Formula; Symmetry; System; Method; Remark; Result; experimental value
MgZnSi2As4; I-4; -; HSE06+SOC; -; undoped conductivity over relaxation time (900 K) 9.5e-05 ×10¹⁸ per Ω m s; -
PrPt3B; #99; -; r²SCAN; -; "rms displacement at 298 K (Pr, c) 0.090 Å; rms displacement at 298 K (Pr, perpendicular to c) 0.070 Å; rms displacement at 298 K (Pt, c) 0.073 Å; rms displacement at 298 K (Pt, perpendicular to c) 0.069 Å; rms displacement at 298 K (B, c) 0.084 Å; rms displacement at 298 K (B, perpendicular to c) 0.086 Å"; -
RuTeSe; #198; -; r²SCAN; -; isochoric specific heat at 298 K 0.227 J/(g K); -
BiSe2; C2/m; -; r2SCAN+rVV10; -; highest phonon frequency 284 cm-1; -
Sr2ScSbO6; #14; T = 300 K; r²SCAN; -; "median free path (heat carriers) 18 nm; median speed (heat carriers) 3.1 km/s; median lifetime (heat carriers) 5.4 ps"; -
Ba5Ir2O10; #20; -; r²SCAN; without LO-TO splitting; top optical phonon 712 cm⁻¹; -
hexagonal close-packed yttrium; -; -; r²SCAN; -; "highest phonon frequency 151 cm-1; mean phonon frequency 110 cm-1; Debye temperature of the mean phonon frequency 210 K; widest phonon gap 0 cm-1; zero point energy 20.4 meV/atom; isochoric specific heat at 298 K 0.274 J/(g K)"; Debye temperature = 256 K (hexagonal, low-temperature value)
TiSn2O6; P42/mnm; holes; HSE06+SOC; -; "highest power factor over relaxation time (300 K) 4.9 ×10¹⁰ W/(m K² s); highest power factor over relaxation time (600 K) 12 ×10¹⁰ W/(m K² s); highest power factor over relaxation time (900 K) 20 ×10¹⁰ W/(m K² s)"; -